{"formula": "Mg5Ni6Ge", "sg": "Immm", "xc": "r²SCAN", "interband contribution to ε2 at 0.5 eV": 62, "interband contribution to ε2 at 0.75 eV": 26, "interband contribution to ε2 at 1 eV": 20, "interband contribution to ε2 at 1.25 eV": 17, "interband contribution to ε2 at 1.5 eV": 14, "interband contribution to ε2 at 2 eV": 11}
{"formula": "BiSc2TaO8", "sg": "Cmmm", "xc": "r²SCAN shifted to the HSE06 gap", "long-wavelength index of refraction": 2.19, "clamped-ion dielectric permittivity ε(∞)": 4.81, "refractive index at a wavelength of 589 nm": 2.32, "optical anisotropy Δn in the long-wavelength limit": 0.254, "Δn at 589 nm": 0.328, "photon energy hν at the 1 per micron onset of direct absorption [eV]": 2.53}
{"formula": "CaY2ScSe4", "sg": "P2/m", "xc": "r²SCAN", "bulk modulus [GPa]": 75}
{"formula": "Rb2SnI2Br2", "sg": "I4/mmm", "xc": "r²SCAN+rVV10 shifted to the HSE06 gap", "calculated offset of the absorption onset above the band gap [eV]": 0.00, "photon energy hν at the 10 per micron onset of direct absorption [eV]": 2.35, "optical absorption coefficient for vertical transitions at a wavelength of 589 nm [per μm]": 9.3, "theoretical maximum power conversion efficiency of a 0.5 μm thick solar cell from direct absorption [%]": 32.7}
{"formula": "zinc-blende beryllium selenide", "xc": "r²SCAN", "mean Bader basin volume V_Bader of Be [Å3]": 2.3, "mean Bader basin volume V_Bader of Se [Å3]": 32.1}
{"formula": "BaNi(CO3)2", "sg": "R-3", "xc": "r²SCAN+U", "calculated minimum direct energy gap [eV]": 3.97}
{"formula": "KAsH", "sg": "C2/m", "xc": "r²SCAN shifted to the HSE06 gap", "index of refraction along b at a wavelength of 589 nm": 2.04, "refractive index at 589 nm at 28° to the c axis": 2.13, "n (λ = 589 nm, E at 32° to a)": 2.68}
{"formula": "KCdVCl6", "sg": "Cc", "xc": "r²SCAN+U+rVV10", "mean atomic spin moment of vanadium including its induced spin density [μ_B]": 2}
{"formula": "Ca3BiP", "sg": "Pmmn", "xc": "r²SCAN+rVV10", "mh* along b [m_0]": 0.34, "hole effective mass along [100] [m_0]": 1.8, "m*h,∥c [m_0]": 23}
{"formula": "CsRb2Mn3Cl9", "sg": "R-3m", "xc": "r²SCAN+U+rVV10", "electron DOS effective mass [m_0]": 4.3, "effective density of states in the conduction band at 300 K [cm⁻³]": 2.3e+20, "energy difference from the first conduction band to the next with the same spin [eV]": 0.03, "valence-band hole effective mass [m_0]": 7.4, "hole DOS effective mass [m_0]": 12, "valence band effective density of states Nv at 300 K [cm⁻³]": 1e+21}
{"formula": "LiHoSe2", "sg": "R-3m", "xc": "r²SCAN", "ratio of bulk modulus to shear modulus": 1.62, "speed of longitudinal sound waves [km/s]": 3.71, "shear-wave speed cs [km/s]": 2.16, "mean sound velocity vm [km/s]": 2.40, "Debye temperature [K]": 252, "amorphous limit of the lattice thermal conductivity [W m⁻¹ K⁻¹]": 0.56}
{"formula": "Nb6FeGa2", "sg": "P-62m", "xc": "r²SCAN", "normalized volume derivative of the magnetic moment, (V/M)(dM/dV)": 19.6, "B [GPa]": 169}
{"formula": "Ba4SbI3", "sg": "P2/c", "xc": "r²SCAN+rVV10", "EFG Vzz (Sb) [×10²¹ V/m²]": -2.01, "antimony electric field gradient (EFG) asymmetry parameter": 0.49, "abs(CQ) for Sb [MHz]": 26.4, "highest Sb NQR frequency [MHz]": 7.59}
{"formula": "Ag2SnSe2", "sg": "R-3m", "xc": "r²SCAN", "Fermi-level DOS projected onto Ag 4d orbitals (per eV per Ag atom)": 0.018, "Fermi-level DOS projected onto Sn 5s orbitals (per eV per Sn atom)": 0.064, "Fermi-level DOS projected onto Sn 5p orbitals (per eV per Sn atom)": 0.058, "Fermi-level DOS projected onto Se 4p orbitals (per eV per Se atom)": 0.11}
{"formula": "C13H11Cl2N2Sb", "sg": "P2_1/m", "xc": "HSE06", "calculated band-gap energy [eV]": 2.90}
{"formula": "Dy3Si3O10F", "sg": "P2_1/c", "xc": "r²SCAN", "EFG Vzz (F) [×10²¹ V/m²]": -2.61, "fluorine electric field gradient (EFG) asymmetry parameter": 0.10}
{"formula": "MnP4O11", "sg": "P2_1/c", "xc": "r²SCAN+U shifted to the HSE06 gap", "photon energy hν at the 1 per micron onset of direct absorption [eV]": 6.53, "calculated offset of the absorption onset above the band gap [eV]": 0.95, "photon energy hν at the 10 per micron onset of direct absorption [eV]": 8.53, "optical absorption coefficient for vertical transitions at a wavelength of 589 nm [per μm]": 0.00, "theoretical maximum power conversion efficiency of a 0.5 μm thick solar cell from direct absorption [%]": 0.0}
{"formula": "MgMn3CrO8", "sg": "C2/m", "xc": "r²SCAN+U", "EFG Vzz (Mg) [×10²¹ V/m²]": 1.40, "magnesium electric field gradient (EFG) asymmetry parameter": 0.06, "abs(CQ) for Mg [MHz]": 6.74, "highest Mg NQR frequency [MHz]": 2.02, "EFG Vzz (Cr) [×10²¹ V/m²]": -0.88, "chromium electric field gradient (EFG) asymmetry parameter": 0.49}
{"formula": "Ba2Ce3O8", "sg": "C2/m", "xc": "r²SCAN", "energy separation between the two highest valence bands [eV]": 0.00}
{"formula": "BaAlOsO6", "sg": "P312", "xc": "r²SCAN", "mean atomic volume [Å³ per atom]": 14.2}
{"formula": "Co4Ir", "sg": "I4/m", "xc": "r²SCAN", "number of 3d electrons per cobalt atom in filled states": 7.7, "band center ε_3d − EF of occupied Co states [eV]": -2.97, "number of 5d electrons per iridium atom in filled states": 8.1, "band center ε_5d − EF of occupied Ir states [eV]": -3.62}
{"formula": "Cs8AuBr3", "sg": "R-3m", "xc": "r²SCAN+rVV10", "EFG Vzz (Br) [×10²¹ V/m²]": 0.50, "bromine electric field gradient (EFG) asymmetry parameter": 0.79, "abs(CQ) for Br [MHz]": 3.73, "highest Br NQR frequency [MHz]": 2.05}
{"formula": "BaPdZn2Ga", "sg": "P4/mmm", "xc": "r²SCAN", "abs(CQ) for Pd [MHz]": 14.5, "highest Pd NQR frequency [MHz]": 4.36, "EFG Vzz (Zn) [×10²¹ V/m²]": -12.1, "zinc electric field gradient (EFG) asymmetry parameter": 0.06, "abs(CQ) for Zn [MHz]": 35.6, "highest Zn NQR frequency [MHz]": 10.7}
{"formula": "UNi4Al", "sg": "F-43m", "xc": "r²SCAN", "magnetisation μ0M [T]": 0.074, "spin polarization ratio at the Fermi level [%]": -2}
{"formula": "AcH2At", "sg": "P-3m1", "xc": "r²SCAN+rVV10 shifted to the HSE06 gap", "long-wavelength index of refraction": 2.28, "clamped-ion dielectric permittivity ε(∞)": 5.18, "refractive index at a wavelength of 589 nm": 2.39, "optical anisotropy Δn in the long-wavelength limit": 0.022, "Δn at 589 nm": 0.026, "Abbe's number": 16}
{"formula": "Cs2HgSn3S8", "sg": "P2_12_12_1", "xc": "HSE06", "calculated band-gap energy [eV]": 2.60, "experiment": "band gap = 2.72 eV (orthorhombic)"}
{"formula": "Rb3Ca2UTe6", "sg": "C2/m", "xc": "r²SCAN+rVV10", "heat of formation [eV per atom]": -1.43}
{"formula": "InSnSb", "sg": "P3m1", "xc": "r²SCAN+rVV10", "spectral width of the indefinite-permittivity range [eV]": 0.00, "avg. Im ε_inter for λ from 800 to 2500 nm": 69}
{"formula": "CoPt2Ge4", "sg": "C2/m", "xc": "r²SCAN", "46 component of the elastic stiffness tensor in Voigt notation [GPa]": 25.6}
{"formula": "BaSrBiSbO6", "sg": "P-1", "xc": "r²SCAN", "ratio of bulk modulus to shear modulus": 2.33, "speed of longitudinal sound waves [km/s]": 5.43, "shear-wave speed cs [km/s]": 2.83, "mean sound velocity vm [km/s]": 3.17, "Debye temperature [K]": 381, "amorphous limit of the lattice thermal conductivity [W m⁻¹ K⁻¹]": 1.0}
{"formula": "SrRh2Al3", "sg": "Cmcm", "xc": "r²SCAN", "R at λ = 450 nm [%]": 42, "R at λ = 550 nm [%]": 52, "R at λ = 633 nm [%]": 59, "R at λ = 650 nm [%]": 60}
{"formula": "Ag8CuF6", "sg": "P-1", "xc": "r²SCAN", "mean atomic volume [Å³ per atom]": 14.4}